Simulation summary

| formula | symmetry | system | method | remark | result |
|---|---|---|---|---|---|
| WCrSi3C5 | P3m1 | - | PBEsol+DMFT | - | largest lasting moment of a d shell in the paramagnet 1.357 μB; largest instantaneous moment of a d shell 2.259 μB; mass enhancement of the quasiparticles 3.119 |
| H4Pb2CuO4I2 | P4mm | - | PBEsol+DMFT | - | largest lasting moment of a d shell in the paramagnet 0.866 μB; largest instantaneous moment of a d shell 0.942 μB |
| monoclinic TlFeSe$_2$ | #12 | -1% strain applied along the [010] axis | PBEsol+DMFT | not the ground state | largest lasting moment of a d shell in the paramagnet 0.999 μB; largest instantaneous moment of a d shell 2.068 μB; mass enhancement of the quasiparticles 2.002 |
| orthorhombic VAu$_2$ | #63 | - | PBEsol+DMFT | - | largest lasting moment of a d shell in the paramagnet 2.299 μB; largest instantaneous moment of a d shell 2.777 μB |
| orthorhombic TiNiPb | #63 | - | PBEsol+DMFT | - | largest lasting moment of a d shell in the paramagnet 0.312 μB; largest instantaneous moment of a d shell 1.698 μB; mass enhancement of the quasiparticles 1.368 |
| V2FePt9 | P4/mmm | - | PBEsol+DMFT | - | largest lasting moment of a d shell in the paramagnet 2.889 μB; largest instantaneous moment of a d shell 3.019 μB |
| hexagonal TiAlB$_4$ | #191 | (11$\bar{2}$0) in-plane biaxial strain of +1.5% | PBEsol+DMFT | - | largest lasting moment of a d shell in the paramagnet 0.025 μB; largest instantaneous moment of a d shell 1.555 μB; mass enhancement of the quasiparticles 1.067 |
| hexagonal dichromium nitride | - | - | PBEsol+DMFT | - | largest lasting moment of a d shell in the paramagnet 0.490 μB; largest instantaneous moment of a d shell 2.076 μB; mass enhancement of the quasiparticles 1.560 |
| rhombohedral Co$_4$NiVS$_8$ | #160 | (0001) in-plane biaxial strain of +1% | PBEsol+DMFT | - | largest lasting moment of a d shell in the paramagnet 1.617 μB; largest instantaneous moment of a d shell 1.952 μB |
| monoclinic Ta$_3$NbO$_5$ | #8 | lattice fixed to that of Ta$_3$NbN$_5$ | PBEsol+DMFT | - | largest lasting moment of a d shell in the paramagnet 0.075 μB; largest instantaneous moment of a d shell 1.536 μB; mass enhancement of the quasiparticles 1.022 |
| orthorhombic Fe$_4$Co$_2$PtNi$_3$ | #38 | external pressure of 12 GPa | PBEsol+DMFT | - | largest lasting moment of a d shell in the paramagnet 2.209 μB; largest instantaneous moment of a d shell 2.567 μB |
| cubic HfMnCoRh | #216 | - | PBEsol+DMFT | - | largest lasting moment of a d shell in the paramagnet 3.835 μB; largest instantaneous moment of a d shell 3.947 μB |
| monoclinic HfZrTiN$_2$ | #8 | - | PBEsol+DMFT | - | largest lasting moment of a d shell in the paramagnet 0.089 μB; largest instantaneous moment of a d shell 1.498 μB; mass enhancement of the quasiparticles 1.073 |
| trigonal Sr$_3$HfTiMnO$_9$ | #156 | - | PBEsol+DMFT | - | largest lasting moment of a d shell in the paramagnet 2.940 μB; largest instantaneous moment of a d shell 3.144 μB |
| orthorhombic Fe$_2$Te | #63 | - | PBEsol+DMFT | - | largest lasting moment of a d shell in the paramagnet 0.486 μB; largest instantaneous moment of a d shell 1.917 μB; mass enhancement of the quasiparticles 1.688 |
| tetragonal CsRbRuCl$_4$Br$_2$ | #119 | - | PBEsol+DMFT | - | largest lasting moment of a d shell in the paramagnet 1.728 μB; largest instantaneous moment of a d shell 2.118 μB |